Simulation summary

formula	space group	system	method	remark	result
intermetallic Hf2V3Co	R-3m	+1% uniaxial strain along [11-20]	HSE06	-	calculated energy gap 0.00 eV
silver nickel aluminum oxide AgNi2AlO4	I-42m	-1.2% biaxial strain in the (110) plane	SevenNet-l3i5 (machine-learned potential)	doubtful: the cells may differ in a second way, such as a distortion that only some of them made, so their differences needn't come from the stated change; without LO-TO splitting	ω_max(Γ) 668 cm-1
K2HgSiSe4	I-42m	-	r2SCAN+SOC	-	calculated energy gap 2.20 eV
Ge3O14SiY4	Pm	-	PBEsol	doubtful	hole effective mass m_h* harmonically averaged over directions 3.779 m_0
intermetallic CaLa2Li3	P4/mmm	-	PBEsol	without LO-TO splitting	ω_max(Γ) 300 cm-1
Ag2BeGeSeTe3	P1	-	PET-OMAD-S (machine-learned potential)	-	lowest ω_opt(Γ) (< 0 if imaginary) 28.05 cm-1
silver mercury aluminum sulfide AgHg2AlS4	I-42m	-	HSE06	-	lattice parameter a 5.843 Å; unit-cell parameter c 11.07 Å; volumetric mass density 5.839 g/cc; mean nearest-neighbor separation 2.379 Å
intermetallic WRu5	P-62m	-	r2SCAN	-	average DOS within approximately ±0.2 eV of the Fermi level 0.743 states/eV per atom
Cd4SSe2Te3Zn2	P1	+2% biaxial strain in the (100) plane	r2SCAN	-	lowest ω_opt(Γ) (< 0 if imaginary) 36.62 cm-1
intermetallic MgTiPt2	P4/mmm	-	PET-OMat-S (machine-learned potential)	-	Hill shear modulus 49.57 GPa; Young's modulus (Voigt–Reuss–Hill average) 131.8 GPa; stiffness matrix element C11 159.6 GPa; stiffness matrix element C12 98.06 GPa; stiffness matrix element C13 117.5 GPa; stiffness matrix element C33 188.4 GPa
magnesium beryllium zinc telluride MgBeZn2Te4	R3m	-2.4% biaxial strain in the (10-10) plane, other dimensions held	HSE06	-	lowest ω_opt(Γ) (< 0 if imaginary) 31.19 cm-1
VWCN	P3m1	+1.6% uniaxial strain along [11-20]	HSE06	-	average DOS within approximately ±0.2 eV of the Fermi level 0.086 states/eV per atom
intermetallic InAuSn	I4/mmm	-	LDA	-	average DOS within approximately ±0.2 eV of the Fermi level 0.420 states/eV per atom
MoAu5	Cmmm	-	r2SCAN-L	not the ground state	total magnetic moment per atom 0.48 μB per atom
Ca2IN	P63/mmc	+1% biaxial strain in the (10-10) plane	LDA	-	volume 21.8 Å3/atom
HfV2O4	Imma	-	MACE-MPA-0 (machine-learned potential)	without LO-TO splitting	ω_max(Γ) 649 cm-1